DFT results

| crystal | symmetry | method | net magnetic moment μ [μB/atom] |
|---|---|---|---|
| LiAu2Sn | Pmmn | r²SCAN | 0.00 |